orthorhombic Cs₇O₂I₃ (space group Cmmm, No. 65) was studied in HSE06 hybrid DFT, where its calculated band-gap energy equals 1.98 eV.
monoclinic CoNi₂KO₆ (space group C2/m, No. 12) was studied in r2SCAN+U, where its B_0 equals 76 GPa.
Within r2SCAN meta-GGA, full-Heusler TiRu₂Ge is found to have an average volume per atom of 13.8 Å³/atom.
Within r2SCAN meta-GGA, tetragonal K₃Te₄O₁₂ (space group P4/mmm, No. 123) is found to have a ρ of 5.29 g/cc, a decomposition energy (negative if stable) of 134 meV/atom, an atomization energy per atom of 3.63 eV per atom and a density of states at the Fermi energy of 0.10 per eV per atom.
Within the Bethe-Salpeter equation for an X-ray absorption spectrum (on r2SCAN's bands), cubic NF₃ (space group F23, No. 196) is found to have a Bethe–Salpeter F 1s photoabsorption cross section at the lowest-energy peak of 4.82 Mb.
Within r2SCAN meta-GGA, a rhombohedral TcZr₈(123̄2) slab (space group R3̄, No. 148) is found to have a surface formation energy of 1.70 J/m^2.
Within r2SCAN meta-GGA, cubic Hf₃MgN₄ (space group Pm3̄m, No. 221) is found to have a spin polarization of the current (negative for minority spin) of 0.00 %, a min. plasma freq. over all directions of 6.73 eV, a highest Drude plasma frequency along any direction of 6.73 eV, a ρ × λ of 12.7 10⁻¹⁶ Ω m², a ρλ figure of merit along the optimum axis of 12.7 10⁻¹⁶ Ω m² and a worst-axis ρλ product of 12.7 10⁻¹⁶ Ω m².
MgMnSn (space group Pnma) was studied in r2SCAN meta-GGA, where its modulus of elasticity in shear equals 28 GPa and its Young's modulus equals 73 GPa.